First-principles data

Q: What does GGA-PBE give for the (100) surface of Mg5ZnO6 [C2/m] (12.7 Å film) (remark: doubtful: it includes the strain energy of another functional's geometry)?
A: The surface energy is 0.9 J/m2.

Task: estimate the GGA-PBEsol result for the (11-20) surface of Al2PSb [R3m] (4.1 Å film).
Answer: electron affinity 3.8 eV

Task: estimate the GGA-PBEsol result for a neutral Mg-on-Zn antisite in MgZnGe$_2$O$_6$ [R3] (supercell size: 40 atoms, reference: pure elements).
Answer: defect formation energy -2.9 eV

Q: What does DFT-LDA give for a N dopant on a C site (site 1 of 2) in Hf$_2$TiC$_3$ [Immm] (16.7% N substitution)?
A: The density of states within about 0.4 eV of the Fermi level is 0.179 states/eV per atom.